Computed values

According to r2SCAN+U+rVV10, the Cu2(SeO2)(SeO4)2 (011) surface in P1, no. 1 has a surface energy σ of 0.40 J m-2. According to r2SCAN, the (11-20) surface of MgPd3TlSb in P3m1 (remark: on (11−20), nearest to Mg and Pd) has a r²SCAN barrier height Eb for dissociative chemisorption of gaseous H2O of 0.05 eV, a dissociation barrier of adsorbed H2O (r2SCAN) of 0.90 eV, a H2O dissociation TS energy (r2SCAN) of 0.05 eV and a r2SCAN dissociative adsorption energy of H2O (adjacent fragments) of -0.86 eV. According to r2SCAN+rVV10, GaSiTe in R-3m, no. 166 has a K0 of 35 GPa. At the r2SCAN level, Ta6WN7 in P-6, no. 174 shows a volume of 10.7 Å3/atom. At the r2SCAN level, CaBAsO5 in P3_1, no. 144 shows a ΔEf of -2.37 eV/atom. According to HSE06, BaGaI3 in Pnma, no. 62 has a volume of 43.0 Å3/atom. At the r2SCAN+U+rVV10 level, Ni(NO3)2 in P3_221, no. 154 shows a magnetic moment of 0.00 μB/atom. According to r2SCAN, a neutral Cu vacancy in Cu4NiAl3S8 in P-4 (Cu-rich) has a formation energy E_f of 0.81 eV. At the r2SCAN level, ScHf2N in P3m1, no. 156 shows a ΔEf of -1.07 eV/atom. At the r2SCAN level, Sc2HfGe3 in Cmcm, no. 63 shows a magnetic moment of 0.00 μB/atom. At the r2SCAN+U level, Sr5V3O13 in P-3 shows a shear elastic modulus of 33 GPa and an E of 87 GPa. At the r2SCAN level, Mn4MoN5 in P6_3/mmc, no. 194 shows a K0 of 214 GPa. According to r2SCAN+rVV10, Na3ScF6 in R-3 has a magnetic moment of 0.00 μB/atom. At the r2SCAN+U+rVV10 level, CaCu2O3 in Pmmn, no. 59 shows a calculated Eg (direct) of 1.90 eV. At the r2SCAN+rVV10 level, LuYO2(O2) in P2_1/m, no. 11 shows a density ρ of 7.28 g/cc, a signed distance to the hull of all other phases (positive above) of 5 meV per atom and a cohesive energy of the solid of 6.63 eV/atom. At the r2SCAN level, WMo2Al8 in C2/m, no. 12 shows a volume of 14.9 Å3/atom.